First-principles data

| Compound | Space group | Functional | Remark | YNiSb–LuNiSb mixing energy (F-43m endmembers as reference) [meV atom⁻¹] |
|---|---|---|---|---|
| Y3LuNi4Sb4 | P-43m | SCAN+rVV10 | doubtful: it includes the strain energy of another functional's geometry | 2.807 |
| YLuNi2Sb2 | No. 115 | LDA | - | 2.644 |
| YLu3Ni4Sb4 | No. 215 | HSE | doubtful: it includes the strain energy of another functional's geometry | 1.429 |